Computed values

When 1T-VSe2 (space group P-3m1) is calculated with optPBE-vdW, the average DOS within approximately ±0.4 eV of the Fermi level is 0.717 states/eV per atom, the spin polarization near the Fermi level is 26.63 % and the maximum local spin moment is 0.839 μB.
When a neutral Ga monovacancy in Mg-Pt-Ga compound MgPt₂Ga (space group P6₃/mmc, no. 194) (calculated in a cell of 32 atoms) is calculated with r²SCAN+SOC, the average DOS within approximately ±0.4 eV of the Fermi level is 0.399 states/eV per atom.
We ran DFT (PBEsol) on a neutral Te monovacancy in La₆Bi₃SbTe₂ (space group C2/m, no. 12) (calculated in a cell of 36 atoms) (remark: doubtful: it relaxed to a cell whose proportions differ from the given one's by over 8%) and found that its average DOS within approximately ±0.4 eV of the Fermi level is 0.477 states/eV per atom.
When the Ta-W-Mo compound Ta₄W₄Mo₃ (space group C2/m, no. 12) is calculated with DFT (LDA), the average DOS within approximately ±0.4 eV of the Fermi level is 0.534 states/eV per atom.
We ran r²SCAN-L on Pd3In7 (space group Im-3m) and found that its average DOS within approximately ±0.4 eV of the Fermi level is 0.238 states/eV per atom.
When P replacing S (site 7 of 10) in Ta₃NbMoS₁₀ (tantalum niobium molybdenum sulfide) (space group Cm, no. 8) (sublattice concentration 1/30) is calculated with optB88-vdW (remark: doubtful: the average over energy may be far from the value at the Fermi level itself, and can even change the other way), the average DOS within approximately ±0.4 eV of the Fermi level is 0.548 states/eV per atom.
When Sc replacing Yb in Yb₃PbO (ytterbium lead oxide) (space group Pm3̄m, no. 221) (8.33% Sc-doped) is calculated with DFT (r2SCAN) (remark: doubtful: the average over energy may be far from the value at the Fermi level itself, and can even change the other way), the average DOS within approximately ±0.4 eV of the Fermi level is 1.922 states/eV per atom.
When a neutral Cu vacancy (site 1 of 3) in Ba2Cu4SnSb3 (space group P-4m2) (30-atom cell) is calculated with hybrid DFT (HSE06), the average DOS within approximately ±0.4 eV of the Fermi level is 0.312 states/eV per atom.